Simulation summary

- wurtzite ZnO, vacancy–H defect pair (V_O–H_i), total magnetic moment 0 μB for q = +3 and 1 μB for q = +2, metastable configuration at q = +2: r2SCAN meta-GGA (remark: one charge is never the lowest (negative U); the pair isn't bound at some charges; such values missed their lab check) energy released on relaxing charge state +3 from the equilibrium geometry of charge state +2 to its own 1.06 eV, Huang–Rhys factor in charge state +3, starting from the geometry of charge state +2 66, accepting-mode phonon energy ħΩ for charge state +3, along the +3/+2 configuration coordinate 13 meV, accepting-mode phonon energy ħΩ for charge state +2, along the +3/+2 configuration coordinate 12 meV